{"compound": "CaB2C6", "space_group": "Fmm2", "method": "DFT-r2SCAN", "formation enthalpy [eV per atom]": -0.22}
{"compound": "MgHgTe2", "space_group": "Pmc21", "method": "DFT-HSE06", "calculated energy gap [eV]": 1.50}
{"compound": "CsLiCl2", "space_group": "P4/nmm", "method": "DFT-PBE", "formation enthalpy [eV per atom]": -1.94}
{"compound": "FeBe3", "space_group": "Pmmn", "method": "DFT-r2SCAN", "mean atomic volume [Å³ per atom]": 8.3}
{"compound": "Ba3Ru2As2F4", "space_group": "I4/mmm", "method": "DFT-r2SCAN", "G [GPa]": 36, "Young's modulus (Y) [GPa]": 93}
{"compound": "CsKI3", "space_group": "I4/mmm", "method": "r²SCAN+rVV10", "formation enthalpy [eV per atom]": -1.38}
{"compound": "V2CH2", "space_group": "P-3m1", "method": "DFT-r2SCAN", "G [GPa]": 140, "Young's modulus (Y) [GPa]": 349}
{"compound": "Gd2MoRu3", "space_group": "P63/mmc", "method": "DFT-r2SCAN", "largest atom-resolved magnetic moment [Bohr magnetons]": 7.12, "μ_0M_s [T]": 1.47, "magnitude of the spin polarisation P at the Fermi energy [%]": 29, "ferromagnetic stabilization energy relative to the lowest competing magnetic order [meV per magnetic atom]": 20}